Computed values

Calculations on the reaction O-H* + SiH3Me → O-SiH2Me* + H2 (SiH3Me = methylsilane) on methylated amorphous SiO2 (a model of SiOCH), with 2.8 Si-CH3 and 1.4 OH per nm² (1.45 nm² cell) with HSE06-D3(BJ)//r2SCAN+rVV10 (remark: r2SCAN+rVV10 missed its lab check on barriers; one patch of a glass that a learned potential made; the slab may have a lower form) yield an activation energy from the adsorbed state of 1.69 eV and an apparent barrier (transition state vs. separated reactants) of 1.17 eV.